crystal, method, remark, electronic dielectric constant, static relative permittivity
a-Nb2O5-TiO2-Ta2O5-TeO2 (molar ratio 10.9:13.7:3.4:72), r²SCAN+rVV10, a learned potential made the glass, 4.73, 27.6
a-Te62Ge23In15, r²SCAN+rVV10, a learned potential made the glass, 14.8, 28.5
amorphous La2O3-doped Ta2O5 (23 mol% La2O3), r²SCAN+rVV10, a learned potential made the glass, 4.13, 20.9
a-Se72As28, r²SCAN+rVV10, a learned potential made the glass, 7.95, 11.1
a-Si0.65La0.3Al0.05OxNy (N/(N+O) = 0.19), r²SCAN+rVV10, a learned potential made the glass, 3.22, 12.5
a-Ta2O5-Ga2O3-Bi2O3 (molar ratio 69:26:5), r²SCAN+rVV10, a learned potential made the glass, 4.10, 17.5
a-HfO2-Sc2O3 (molar ratio 85.1:14.9), r²SCAN+rVV10, a learned potential made the glass, 4.36, 20.5
a-SiO2-MgO (molar ratio 60:40), r²SCAN+rVV10, a learned potential made the glass, 2.48, 6.39
a-Si0.6Al0.4O1.67N0.09, r²SCAN+rVV10, a learned potential made the glass, 2.41, 5.27
a-Zn0.69Ga0.22In0.09O1.155, r²SCAN+rVV10, a learned potential made the glass, 4.06, 13.9
a-Hf0.85Si0.15O0.8N0.8, r²SCAN+rVV10, a learned potential made the glass, 5.66, 24.6
a-Hf0.91Sc0.09O1.21N0.5, r²SCAN+rVV10, a learned potential made the glass, 5.32, 22.5